At the DD-RSH-CAM, with the vacuum from r²SCAN level, the (11-20) surface of CsAsF6 (P3m1) (atoms: as cut) shows an ionisation energy by DD-RSH-CAM of 15.10 eV and an electron affinity by DD-RSH-CAM of 0.78 eV.